Calculated properties

At the r2SCAN level, an In atom (with a share of the trapped electrons; neighbours O at 2.06, 2.11, 2.14 and 2.25 Å; nearest metal Ga at 2.77 Å; 1.98 Å from the defect) at an O vacancy (charge 0; the missing O was bonded to 2 In, 1 Ga and 1 Zn; nearest metals Ga at 1.5 Å, Zn at 1.8 Å, In at 2.0 Å, In at 2.5 Å and Zn at 3.3 Å) in a-InGaZnO₄ obtained at a quenching rate of 3 K ps⁻¹ (remark: a learned potential made the glass) shows a ns(defect) − ns(no defect) within the same atom's sphere of 0.05.
At the PBEsol level, the 4-formula-unit SrTiO₃ perovskite supercell with 1 Ba substituted for Sr ((001)-oriented film under +2% biaxial strain, space group Pm, pseudocubic axes with a ≤ b) (remark: not checked against measurements; functionals give different space groups; for one orientation of the dopants; omits the quantum motion that keeps real SrTiO3 non-polar; includes local shifts around the defects) shows a mean polar off-centring of titanium along the a axis of 0.132 angstrom, a mean polar displacement Δ_Ti along b of 0.132 angstrom and a mean polar displacement Δ_Ti along c of 0.000 angstrom.